Computed values

TiFe (Cmmm) by PBEsol+DMFT → calculated band gap 0.00 eV [experiment: TiFe (CsCl type, Pm-3m): band gap = 0 eV (a metal, no gap)]